Computed values

Calculations on strontium copper oxide (Sr2CuO3) [Immm] (-2% biaxial strain in the (010) plane) with rMS-RPBEl yield a density of states within about 0.2 eV of the Fermi energy of 0.113 states/eV per atom, a strain energy Es of 7.610 meV atom⁻¹ and a mean in-plane stress σ∥ (positive = tensile) of -3.965 GPa.